{"compound": "RuP3", "space_group": "P-1", "system": "(001) surface, 10.9 Å film", "method": "r2SCAN", "surface energy per unit area [J m⁻²]": 1.9}
{"compound": "Ta2NbP3", "system": "(10-10)-oriented slab, thickness ≈ 10 Å, indexed as {11-20} in the underlying hexagonal cell", "method": "HISS+SOC", "DOS within ~0.2 eV of EF [states/eV per atom]": 0.239}
{"compound": "Y6NiIn2", "space_group": "P-62m", "system": "Lu substituting for Y (14-fold site), 1 in 18", "method": "r2SCAN", "unit cell dimension a [angstrom]": 8.742, "lattice parameter c [angstrom]": 3.752, "average bond length at the dopant site (2 nearest neighbors) [angstrom]": 2.697, "volumetric strain based on volume per atom [%]": -0.471}
{"compound": "MgCd4S5", "space_group": "Cm", "system": "chlorine on the sulfur site (Cl_{S}) (site 2 of 5), 1 of 15 replaced", "method": "r2SCAN", "remark": "doubtful: the moment doesn't fit the electron count, so bands are partly filled on this k-mesh", "total spin moment per cell [Bohr magnetons]": 0.552, "maximum spin magnetic moment on a single atom [Bohr magnetons]": 0.024}
{"compound": "Ni6Cu3Sn2Sb", "space_group": "P-3m1", "system": "(10-10) surface, 3.6 Å slab", "method": "PBEsol", "DOS within ~0.2 eV of EF [states/eV per atom]": 0.676}
{"compound": "Ta3W3Mo", "space_group": "R3m", "system": "rhenium on the molybdenum site (Re_{Mo}), 1 of 4 replaced", "method": "TM", "remark": "doubtful: it includes the strain energy of another functional's geometry", "ΔE_sub [eV]": -0.4}
{"compound": "ZrRuP", "space_group": "P31m", "system": "neutral Zr vacancy, 27-atom cell", "method": "rev-vdW-DF2", "DOS within ~0.4 eV of EF [states/eV per atom]": 0.487}
{"compound": "Co2Pt2Ni3", "space_group": "R-3m", "system": "(11-20) surface, 3.9 Å film", "method": "PBEsol", "remark": "doubtful", "net spin moment [Bohr magnetons per atom]": 1.0}